Crystal; Symmetry; Theory; Result
F₆Fr₂Gd; P6̄2m, no. 189; DFT (r2SCAN); "gadolinium 5d density of states at the Fermi energy per eV per gadolinium atom 0.007; gadolinium 4f density of states at the Fermi energy per eV per gadolinium atom 0.033; fluorine 2p density of states at the Fermi energy per eV per fluorine atom 1.50"
NRh₂Ta₄; Fd3̄m, no. 227; DFT (r2SCAN); "tantalum 5d density of states at the Fermi energy per eV per tantalum atom 0.71; rhodium 4d density of states at the Fermi energy per eV per rhodium atom 0.58; nitrogen 2p density of states at the Fermi energy per eV per nitrogen atom 0.054"
Mg2NbRh3; P4/mmm; DFT (r2SCAN); "niobium 4d density of states at the Fermi energy per eV per niobium atom 0.66; rhodium 4d density of states at the Fermi energy per eV per rhodium atom 0.31"
Sc₅Zr; P6̄2m, no. 189; DFT (r2SCAN); "scandium 3d density of states at the Fermi energy per eV per scandium atom 0.79; zirconium 4d density of states at the Fermi energy per eV per zirconium atom 1.27"
Ag₄O₈Pd₃Zn; C2/m, no. 12; DFT (r2SCAN); "silver 4d density of states at the Fermi energy per eV per silver atom 0.048; zinc 3d density of states at the Fermi energy per eV per zinc atom 0.010; palladium 4d density of states at the Fermi energy per eV per palladium atom 0.61; oxygen 2p density of states at the Fermi energy per eV per oxygen atom 0.19"
Hf₂Te₃; R3̄, no. 148; r2SCAN+rVV10; "hafnium 5d density of states at the Fermi energy per eV per hafnium atom 0.76; tellurium 5s density of states at the Fermi energy per eV per tellurium atom 0.005; tellurium 5p density of states at the Fermi energy per eV per tellurium atom 0.071"
NbMo2Cr; F-43m; DFT (r2SCAN); "niobium 4d density of states at the Fermi energy per eV per niobium atom 0.27; molybdenum 4d density of states at the Fermi energy per eV per molybdenum atom 0.32; chromium 3d density of states at the Fermi energy per eV per chromium atom 0.58"
CeRuIn; C2/m; DFT (r2SCAN); "cerium 5d density of states at the Fermi energy per eV per cerium atom 0.41; cerium 4f density of states at the Fermi energy per eV per cerium atom 0.77; ruthenium 4d density of states at the Fermi energy per eV per ruthenium atom 0.30; indium 5s density of states at the Fermi energy per eV per indium atom 0.038; indium 5p density of states at the Fermi energy per eV per indium atom 0.35"
MgPdSc₄Zn₂; R3̄m, no. 166; DFT (r2SCAN); "scandium 3d density of states at the Fermi energy per eV per scandium atom 0.92; palladium 4d density of states at the Fermi energy per eV per palladium atom 0.16; zinc 3d density of states at the Fermi energy per eV per zinc atom 0.014"
CuP₃Pd₄Sr₂; P4̄m2, no. 115; DFT (r2SCAN); "strontium 4d density of states at the Fermi energy per eV per strontium atom 0.36; palladium 4d density of states at the Fermi energy per eV per palladium atom 0.40; copper 3d density of states at the Fermi energy per eV per copper atom 0.14; phosphorus 3p density of states at the Fermi energy per eV per phosphorus atom 0.57"
SrRhAgP; P4/nmm; DFT (r2SCAN); "strontium 4d density of states at the Fermi energy per eV per strontium atom 0.33; rhodium 4d density of states at the Fermi energy per eV per rhodium atom 0.47; silver 4d density of states at the Fermi energy per eV per silver atom 0.024; phosphorus 3p density of states at the Fermi energy per eV per phosphorus atom 0.27"
RhSc₂Y; Cmcm, no. 63; DFT (r2SCAN); "yttrium 4d density of states at the Fermi energy per eV per yttrium atom 1.21; scandium 3d density of states at the Fermi energy per eV per scandium atom 1.06; rhodium 4d density of states at the Fermi energy per eV per rhodium atom 0.20"